compound & space group & theory & remark & result \\
\hline
cubic AuAg & Pm$\bar{3}$m, #221 & LDA (VWN) & doubtful: it includes the strain energy of another functional's geometry & energy relative to the I41/amd structure 58.05 meV/atom \\
tetragonal Zn$_3$NbAu$_4$ & P4/mmm, #123 & DFT (PBEsol) & - & density 14.20 g/cm³; mean distance to the nearest neighbour 2.738 Å; lattice constant a 2.966 Å; lattice constant c 14.32 Å; mean distance from the Zn site to its 12 nearest neighbours 2.802 Å \\